{"compound": "alpha-quartz GeO2", "space_group": "P3_221, #154", "system": "(10-11) surface plane, film thickness 10.5 Å", "method": "r²SCAN", "electron affinity [eV]": 6.55}
{"compound": "ZnVF5", "space_group": "C2/c, #15", "method": "MACE-MPA-0 (machine-learned potential)", "volume [Å³ per atom]": 13.3}
{"compound": "ordered MoSSe0.5Te0.5", "space_group": "P3m1, #156", "system": "neutral selenium-on-sulfur antisite defect (Se_S) (site 1 of 2), (0001) biaxial strain ε = -3%, 24-atom cell, relative to the pure elements", "method": "r2SCAN+rVV10", "remark": "doubtful: it includes the strain energy of another functional's geometry", "formation energy [eV]": 0.62}
{"compound": "Pb3Zr2TiO9", "space_group": "P3m1", "method": "PBEsol", "lattice constant a [Å]": 5.759, "lattice constant c [Å]": 7.165, "density [g/cm³]": 8.036, "mean distance to the nearest neighbour [Å]": 2.074, "mean distance from Zr to its 6 nearest neighbours [Å]": 2.097}
{"compound": "Co9Cu", "space_group": "Amm2, #38", "system": "(010) surface plane, film thickness 6.3 Å", "method": "MACE-MPA-0 (machine-learned potential)", "surface energy [J/m²]": 2.67}
{"compound": "MnCoP", "space_group": "Pnma", "method": "r²SCAN", "remark": "doubtful: it includes the strain energy of another functional's geometry", "formation energy [eV per atom]": -0.66}
{"compound": "PtNiCu2", "space_group": "Pmm2", "method": "PBEsol", "calculated band gap [eV]": 0.00}
{"compound": "RuCoSi2", "space_group": "P2_1, #4", "method": "PET-OMat-S (machine-learned potential)", "remark": "without LO-TO splitting", "highest zone-center phonon frequency [cm⁻¹]": 443}
{"compound": "tetragonal SiS2", "space_group": "I-42d, #122", "system": "(110) surface plane, film thickness 13.6 Å", "method": "PBEsol", "ionization potential [eV]": 6.74}
{"compound": "ordered Sn0.5Ge0.5O2", "space_group": "P2_1/c, #14", "system": "(010) surface plane, film thickness 4.7 Å", "method": "PBE", "calculated band gap [eV]": 1.94}
{"compound": "InAlGaN3", "space_group": "Cc, #9", "method": "PBE", "remark": "doubtful: it includes the strain energy of another functional's geometry", "energy of mixing from InAl2N3 and InGa2N3 in the Cmc21 structure [meV/atom]": 1.625}
{"compound": "LiFeP", "space_group": "P4/nmm, #129", "system": "molybdenum substituting for iron (Mo_Fe), substituted fraction x = 1/8", "method": "PBE", "density of states within about 0.4 eV of the Fermi level [states/eV per atom]": 0.528, "spin polarisation near the Fermi level [%]": -16.81, "net spin moment of the cell [μB]": 2.47, "largest spin moment on one atom [μB]": 0.590}